Calculations on CeCo3B2 (space group P6/mmm) with DFT (PBEsol) yield a site-resolved spin magnetic moment of Ce of 0.00 μ_B and a site-resolved spin magnetic moment of Co of 0.00 μ_B.

Calculations on Al3 Ce1 Ni2 (space group #191) with HSE06+D3 yield a site-resolved spin magnetic moment of Ce of 0.96 μ_B.